DFT results

According to DFT-PBEsol, HgCdSeTe (R3m, #160) has a ΔHf of -0.3 eV/atom. At the DFT-PBE level, MoWSSe3 (P3m1, #156) (remark: doubtful: it includes the strain energy of another functional's geometry) shows a ΔHf of -0.7 eV/atom.